{"compound": "SrNbVO6", "space_group": "P3", "method": "r2SCAN meta-GGA", "mean electron effective mass [m_e]": 11.00}
{"compound": "Ca2AgSbS4", "space_group": "Fmm2", "method": "r2SCAN meta-GGA", "electrons per atom (filled shells, Ag 4d)": 9.9, "band centre from the valence band top (filled shells, Ag 4d) [eV]": -3.48, "electrons per atom (filled shells, Sb 5s)": 1.8, "band centre from the valence band top (filled shells, Sb 5s) [eV]": -8.89, "electrons per atom (filled shells, Sb 5p)": 2.5, "electrons per atom (filled shells, S 3p)": 5.1}
{"compound": "HgIF", "space_group": "P2₁/m", "method": "r²SCAN+rVV10", "electron mass (along b) [m_e]": 0.18, "electron mass (at 19° from c) [m_e]": 0.23, "electron mass (at 19° from the normal to the bc plane) [m_e]": 0.47}
{"compound": "VMoCo6", "space_group": "P-6m2", "method": "r2SCAN meta-GGA", "net magnetic moment [μB/atom]": 0.37}